1. gaseous Ni(OOH)Cl: ωB97X-D3(BJ) molecular dipole moment 2.64 D
2. gaseous Ru(Si(OSiH3)3)(dmbd)(CH3)(CO)2, dmbd: 2,3-dimethylbutadiene: ωB97X-D3(BJ) molecular dipole moment 4.96 D